Computed values

With r2SCAN with half a core hole, we obtain for the O atom (of those within 4 Å) whose 1s level changes most at an O vacancy (charge +2) in InGaZnO4 with an amorphous structure (remark: such values missed their lab check; a learned potential made the glass; some sites include a lasting rearrangement of the glass) a mean O K-edge absorption onset over the 11 sites bonded to 1 In, 1 Ga and 2 Zn (cross-section threshold 0.25 Mb, 1 eV broadening, calibrated to the measured ZnO peak) of 532.09 eV, an O K-edge XAS centroid (528–548 eV, 1 eV broadening, calibrated to the measured ZnO peak, averaged over 71 sites) of 538.68 eV, a lowest O K-edge XAS centroid among 71 sites (528–548 eV window, 1 eV broadening, aligned to the experimental peak of ZnO) of 538.05 eV, a max E_centroid across 71 sites for O K-edge XAS (528–548 eV, 1 eV broadening, calibrated on the measured ZnO peak) of 539.49 eV and a 1σ width of the distribution of O K-edge spectral centroids over 71 absorbing sites of 0.31 eV.